First-principles data

We ran r2SCAN meta-GGA on Ca3Ir2Zn3 (space group Pnma) and found that its D(EF) is 0.42 per eV per atom.